First-principles data

Formula, Symmetry, Case, Theory, Longest center-to-vertex distance in the Sn coordination polyhedron [Å], Dilatation ΔV/V [%]
Hf2SnO, Fdd2, at 6 GPa, DFT (r2SCAN), 3.284, -4.009